| compound | symmetry | system | theory | remark | result |
|---|---|---|---|---|---|
| ordered In0.25Ga0.75Se0.75S0.25 | P3m1, No. 156 | Cl_Se center (site 1 of 3), substituted fraction x = 1/12 | PBE+D3 | doubtful: the moment doesn't fit the electron count, so bands are partly filled on this k-mesh | net spin moment of the cell 0.556 μB; largest spin moment on one atom 0.100 μB |
| Bi2Se3 | - | V_Bi⁰ center in a sheet, supercell size: 35 atoms | PBE+D3 | doubtful: the moment doesn't fit the electron count, so bands are partly filled on this k-mesh | net spin moment of the cell 1.883 μB; largest spin moment on one atom 0.224 μB |
| Ga2S2Te | I41md, No. 109 | Pb_Ga center, substituted fraction x = 1/12 | r²SCAN+rVV10 | - | net spin moment of the cell 1 μB; largest spin moment on one atom 0.205 μB |
| MnTe | P63/mmc, No. 194 | As_Te center, substituted fraction x = 1/16 | DFT (LDA) | doubtful | net spin moment of the cell 41.66 μB |
| ordered AgIn0.5Ga0.5Te2 | I-4, No. 82 | Ti_Ga center, substituted fraction x = 1/5 | DFT-PBEsol | doubtful: the moment doesn't fit the electron count, so bands are partly filled on this k-mesh | net spin moment of the cell 0.750 μB; largest spin moment on one atom 0.576 μB |
| ordered Mg0.5Cd0.5Te | P3m1, No. 156 | As_Te center (next to 3 Cd and 1 Mg), substituted fraction x = 1/18 | DFT-PBEsol | doubtful | net spin moment of the cell 0.452 μB; largest spin moment on one atom 0.066 μB |
| Ca2Ti2MnO8 | C2/m | neutral H interstitial, 26-atom cell | DFT-PBEsol | - | net spin moment of the cell 5 μB; largest spin moment on one atom 2.340 μB |
| YScInN3 | P3m1, No. 156 | Pb_In center, substituted fraction x = 1/4 | DFT-r2SCAN | - | net spin moment of the cell 0.916 μB; largest spin moment on one atom 0.200 μB |
| ordered In0.5Al1.5O3 | Cm, No. 8 | N_O center (site 4 of 6), doped with 5.56% nitrogen | DFT-PBEsol | - | net spin moment of the cell 1 μB; largest spin moment on one atom 0.408 μB |
| Cd2Al3CrS8 | R-3m, No. 166 | V_S⁰ center (next to 3 Al and 1 Cd), supercell size: 28 atoms | r²SCAN+rVV10 | - | net spin moment of the cell 6 μB; largest spin moment on one atom 2.785 μB |
| NiWO4 | P2/c, No. 13 | V_Ni⁰ center, supercell size: 24 atoms | DFT-PBEsol | not the ground state | net spin moment of the cell 4 μB; largest spin moment on one atom 1.175 μB |
| C | Fd-3m, No. 227 | P_C center, substituted fraction x = 1/54 | DFT-PBE | doubtful | net spin moment of the cell 0.097 μB; largest spin moment on one atom 0.009 μB |
| CsBe2BO3F2 | R32, No. 155 | P_O center, substituted fraction x = 1/12 | DFT-r2SCAN | - | net spin moment of the cell 1 μB; largest spin moment on one atom 0.207 μB |
| GaInO3 | R3c, No. 161 | Pb_In center, doped with 12.5% lead | DFT-PBEsol | doubtful | net spin moment of the cell 0.924 μB |
| NbTi3O8 | Cmmm, No. 65 | substitutional vanadium on the Ti site (site 2 of 2), substituted fraction x = 1/6 | DFT-HSE06 | - | net spin moment of the cell 3 μB; largest spin moment on one atom 2.302 μB |
| ordered Hf0.5Zr0.5O2 | P-4m2, No. 115 | Cu_i⁰ center, supercell size: 24 atoms | DFT-PBE | doubtful | net spin moment of the cell 0.000 μB; largest spin moment on one atom 0.000 μB |